{"formula": "yttrium and germanium co-doped monoclinic Hf0.5Zr0.5O2 (P21/c) on 12.5% and 6.25% of cation sites respectively, with 3.12% of O sites vacant for charge compensation", "case": "fully relaxed Hf13Zr13Y4Ge2O62 supercell, one special quasi-random structure", "xc": "r²SCAN+rVV10", "remark": "not checked against measurements", "Hill bulk modulus [GPa]": 154, "Hill shear modulus [GPa]": 84}